Calculated properties

Q: What does r2SCAN+rVV10 give for the PdF4 (110) [Fdd2]/ZrO2 (101) [P42/nmc] interface?
A: The W_sep is 1.21 J/m², the shortest interfacial contact distance is 2.16 Å and the dipole-induced potential shift at the interface is 2.07 eV.

Q: What does r2SCAN+rVV10 give for the AgCuS (010) [Cmcm]/AgInS2 (110) [I-42d] interface?
A: The W_sep is 0.65 J/m², the shortest interfacial contact distance is 2.25 Å and the dipole-induced potential shift at the interface is 0.27 eV.

Q: What does r2SCAN+rVV10 give for the MgV2O6 (001) [C2/m]/PdS (110) [P42/m] interface?
A: The W_sep is 0.29 J/m², the shortest interfacial contact distance is 3.00 Å and the dipole-induced potential shift at the interface is 0.27 eV.

Experiment gives the interface of Ge with Si a conduction band offset of 0.16 eV (Si's edge is the higher, average over several interfaces, amorphous or crystalline overlayers, photoemission). Experiment gives the interface of Si with Ge a valence band offset of 0.4 eV (Ge's edge is the higher, inferred from common Al2O3 conduction band reference, not a direct heterojunction, internal photoemission).
Q: What does HSE06 with spin–orbit coupling give for Ge/Si on Si0.5Ge0.5(110)?
A: The conduction band lineup (Si measured from Ge) is -0.392 eV, the valence band lineup (Ge measured from Si) is 0.819 eV, the theoretical band gap Eg of Ge is 0.548 eV and the theoretical band gap Eg of Si is 0.975 eV.

Task: estimate the r²SCAN result for crystalline HfWC2 on amorphous Al2O3 (remark: a learned potential made the glass).
Answer: separated-electrode WF 3.505 eV and work per unit area to separate the interface without relaxation 1.524 J/m²

Q: What does r2SCAN+rVV10 with HSE06 band edges give for a bilayer with arsenene on top of SnSe (remark: this method failed a lab check: barrier for holes)?
A: The valence band lineup (SnSe measured from arsenene) is 0.930 eV.

Q: What does r2SCAN+rVV10 give for R-3c LaAlO3(01-12), distorted by relaxation, on Pnma SrRuO3(010) (remark: this method missed its lab check)?
A: The bulk static dielectric constant of the film material along the film normal is 25.7 and the bulk ε∞,zz of the film material (z along the film normal) is 4.44.

Q: What does r²SCAN give for the Si0.75Ge0.25/Si(110) heterojunction with Se on an interfacial Ge or Si site (1.19×10¹⁴ cm⁻²) (remark: the alloy is an ordered stand-in)?
A: The ΔE_seg (bulk Si → interface) is -0.06 eV, the energy to transfer the dopant from the Si0.75Ge0.25 interior to the interface is 0.02 eV and the partitioning energy (bulk Si0.75Ge0.25 minus bulk Si) is -0.08 eV.

Q: What does r2SCAN with HSE06 band edges give for the PdSi/Si (001) interface, with H segregation (remark: this method failed its lab check)?
A: The n-SBH is 0.65 eV and the p-SBH is 0.46 eV.

Q: What does a dielectric-dependent hybrid with spin–orbit coupling give for the junction between LaAlxLu1−xO3 (x = 0.25) and Ba0.5Ca0.5Sn0.75Ti0.25O3, coherently strained to (001)-oriented KTaO3 (remark: this method failed a lab check: barrier for electrons)?
A: The conduction band lineup (Ba0.5Ca0.5Sn0.75Ti0.25O3 measured from LaAl0.25Lu0.75O3) is -2.338 eV.

Task: estimate the r2SCAN with HSE06 band edges result for a crystalline V3MoC4 gate on a-HfO2, with 2 O/nm² at the interface (remark: a learned potential made the glass; doubtful).
Answer: p-SBH 2.795 eV

Q: What does HSE give for NiSi2(110)/Si(110) interface with As substituted for Si (1.59×10¹⁴ cm⁻²) (remark: a nearly equal site gives another shift; an idealized interface; the same calculation in r2SCAN failed its lab check)?
A: The electron injection barrier at the contact is 0.14 eV and the barrier height for hole injection from the contact is 1.01 eV.

Task: estimate the r2SCAN with HSE06 band edges result for a crystalline HfTiC2 gate on a-Al2O3, with 2 O/nm² at the interface (remark: a learned potential made the glass; doubtful).
Answer: p-SBH 4.49 eV

Task: estimate the a dielectric-dependent hybrid with spin–orbit coupling result for the junction between NaxAg1−xSbO3 (x = 0.5) and NaSbO3, coherently strained to (001)-oriented CaTiO3.
Answer: valence band lineup (Na0.5Ag0.5SbO3 measured from NaSbO3) 1.589 eV, theoretical band gap Eg of Na0.5Ag0.5SbO3 1.708 eV and theoretical band gap Eg of NaSbO3 3.933 eV

Q: What does HSE give for magnesium impurity on the gallium site at the Al(001)/GaAs(001) interface, arsenic-terminated (1.56×10¹⁴ cm⁻²) (remark: an idealized interface; the same calculation in r2SCAN failed its lab check on Si and Ge)?
A: The electron injection barrier at the contact is 1.24 eV and the barrier height for hole injection from the contact is 0.11 eV.

Q: What does r2SCAN+rVV10 give for the YPO4 (100) [I41/amd]/TiS2 (0001) [P-3m1] interface?
A: The W_sep is 0.37 J/m², the shortest interfacial contact distance is 2.89 Å and the dipole-induced potential shift at the interface is 0.15 eV.

Q: What does r2SCAN+rVV10 give for phosphorene on BiOBr?
A: The interlayer binding energy per unit area is 13.61 meV Å⁻², the interlayer distance is 3.526 Å and the interface dipole (ID) is 0.069 eV.

Task: estimate the r2SCAN+rVV10 result for the BiOCl (001) [P4/nmm]/BaTiO3 (11-20) [R3m] interface.
Answer: W_sep 0.42 J/m², shortest interfacial contact distance 3.01 Å and dipole-induced potential shift at the interface 0.38 eV

Task: estimate the r2SCAN with HSE06 band edges result for the Sc/InAlP2 (110) interface (remark: this method failed a lab check: a barrier's change between two contacts on one III–V crystal; this method failed a lab check: a barrier's change between two nitrides or other such compounds on Si or Ge).
Answer: n-SBH 0.82 eV and p-SBH 1.41 eV

Q: What does r²SCAN give for magnesium incorporated on aluminum, gallium or indium sites at the interface between In0.5Al0.5As and the In0.5Ga0.5As(001) substrate (0.72×10¹⁴ cm⁻²)?
A: The energy to transfer the dopant from the In0.5Ga0.5As interior to the interface is 0.04 eV and the energy to transfer the dopant from the In0.5Al0.5As interior to the interface is -0.12 eV.

Task: estimate the r²SCAN result for the a-Sc2Zr2O7/1L-WSe2 interface (remark: a learned potential made the glass; this method failed its lab check).
Answer: volumetric mass density of the gate dielectric 4.495 g cm⁻³ and ε∞ of the gate dielectric 4.318

Q: What does r²SCAN give for Bi substituting for Ge or Si at the C49-TiSi2(010)/Si0.5Ge0.5(001) interface (0.81×10¹⁴ cm⁻²) (remark: the reference site may not be converged; an idealized interface; this method failed its lab check)?
A: The energy to transfer the dopant from the Si0.5Ge0.5 interior to the interface is -1.07 eV and the ΔE_seg from C49-TiSi2 is -2.59 eV.

Q: What does r2SCAN with HSE06 band edges give for the WIr3/N-terminated diamond (001) interface (remark: this method failed its lab check)?
A: The n-SBH is 3.21 eV and the p-SBH is 2.09 eV.

As measured, the interface of GaN with Si3N4 has a valence band offset of 0.4 eV (Si3N4's edge is the higher, (0001) face, type II alignment, on GaN (0001), photoemission).
Q: What does r2SCAN with hybrid band edges give for amorphous Si3N4 on GaN (remark: a learned potential made the glass)?
A: The valence band lineup (GaN measured from Si3N4) is -0.087 eV.

Q: What does r2SCAN+rVV10 give for the InAs (110) [F-43m]/Dy2O2Te (103) [I4/mmm] interface?
A: The W_sep is 0.78 J/m², the shortest interfacial contact distance is 2.31 Å and the dipole-induced potential shift at the interface is 0.83 eV.

Task: estimate the r2SCAN+rVV10 with HSE06 band edges result for a film of IrGe4 (0001) [P3121] on Al2O3 (01-12) [R-3c] (remark: this method failed a lab check: a barrier's change between two metals on one substrate).
Answer: n-SBH 4.01 eV and p-SBH 4.19 eV

Task: estimate the r2SCAN with HSE06 band edges result for the NbCrN/InP (001) interface (remark: this method failed its lab check).
Answer: n-SBH 0.27 eV and p-SBH 1.06 eV

Q: What does r2SCAN with hybrid band edges give for amorphous La0.7Ca0.3O1.35 on GaN (remark: a learned potential made the glass; this method failed a lab check: barrier for electrons)?
A: The conduction band lineup (La0.7Ca0.3O1.35 measured from GaN) is 1.498 eV.

Task: estimate the r2SCAN+rVV10 with HSE06 band edges result for Pm-3m BaMoO3(100) on P42/mnm ZnSb2O6(100) (remark: this method failed a lab check: a barrier's change between two metals on one substrate).
Answer: n-SBH -0.59 eV and p-SBH 3.40 eV

Task: estimate the r2SCAN with HSE06 band edges result for the NbN/AlN (000-1) interface (remark: this method failed its lab check).
Answer: n-SBH 1.33 eV and p-SBH 4.28 eV

Task: estimate the r²SCAN result for a crystalline NbPd gate on a-ZrO2, with 7 O/nm² at the interface (remark: a learned potential made the glass).
Answer: separated-electrode WF 4.771 eV and work per unit area to separate the interface without relaxation 2.770 J/m²

Task: estimate the r2SCAN+rVV10 with HSE06 band edges result for Pa-3 PdSb2(100) on I-4 BAsO4(100) (remark: this method failed a lab check: a barrier's change between two metals on one substrate).
Answer: n-SBH 0.45 eV and p-SBH 6.29 eV